crystal, space group, system, method, remark, result
Pt2CuZn, P4/mmm, -, GGA-PBEsol, -, volume 13.6 Å^3/atom
TaRu5Si4, No. 123, under biaxial strain of -1.5% in the (110) plane, HSE06, doubtful, E(ε) − E(0) 6.525 meV/atom
Cd2HgS2Te, No. 44, -, revTPSS, doubtful: it includes the strain energy of another functional's geometry, E_f -0.35 eV/atom
NaMgIrH6, F-43m, -, SCAN, -, conduction-band effective mass 0.50 mₑ
Sc3S2, No. 166, +2.4% axial strain along [0001] at fixed cross-section, LDA, -, calculated bandgap energy 0.00 eV
MgAuIn, No. 216, -, GGA-PBEsol, -, elastic constant C44 22.74 GPa; Poisson's ratio ν_H in the Hill approximation 0.366; longitudinal wave velocity of the polycrystalline aggregate 3.499 km s⁻¹; shear sound speed (polycrystalline) 1.610 km s⁻¹; Debye temperature from elastic constants 192.5 K
Hf2CoZnGe2, No. 156, -, r²SCAN, doubtful, electron-phonon resistivity at 300 K 179.7 uOhm cm
NiCu2Sn2, No. 187, under +3.6% shear between [1-100] and [0001], LDA, -, electronic density of states near the Fermi level (within about 0.2 eV) 0.289 states/eV per atom; E(ε) − E(0) 3.512 meV/atom; shearing stress 1.922 GPa
CaGa2Si2, No. 164, -, r2SCAN+rVV10, -, E_f -0.27 eV/atom
HfNb3C2P2, No. 156, -, HSE06, -, electronic density of states near the Fermi level (within about 0.2 eV) 0.212 states/eV per atom
Zn3STe2, No. 186, -, PBE0-1/3, -, calculated minimum vertical band gap 2.555 eV
LiLuS2, No. 166, -, CAM-B3LYP, -, calculated bandgap energy 5.70 eV
Ag3Au, No. 194, -, r²SCAN, -, E_f -0.05 eV/atom
Si3C, No. 12, "(001)-plane biaxial strain: +1.5%, cell clamped out of plane", PET-OMat-S (machine-learned potential), without LO-TO splitting, highest-frequency Γ mode without LO–TO splitting 642 cm⁻¹
ZrS3, No. 11, +2% axial strain along [100] at fixed cross-section, r2SCAN+D3(BJ), -, E(ε) − E(0) 2.678 meV/atom; applied uniaxial stress (σ > 0 for tension) 1.976 GPa
Bi2S2Se, No. 166, [1-100] axis strained uniaxially by +0.8%, HSE06+D3(BJ), -, calculated minimum vertical band gap 1.186 eV; E(ε) − E(0) 0.363 meV/atom; applied uniaxial stress (σ > 0 for tension) 0.571 GPa